DFT results

[RPA@r²SCAN] Rh2PtIr (space group P2/m): energy of mixing ΔE_mix (reference states: IrRh and PtRh, both in space group R-3m) = 32.74 meV per atom